Br2ILi6N in C2/m by DFT (r2SCAN) → computed energy band gap 3.0 eV
B3Br3S3 in P21/c by hybrid DFT (HSE06) → computed energy band gap 4.4 eV
MgPdCm2O6 in P21/c by hybrid DFT (HSE06) → computed energy band gap 3.2 eV
Na2Lu2B2TeO10 in P21/c by hybrid DFT (HSE06) → computed energy band gap 5.0 eV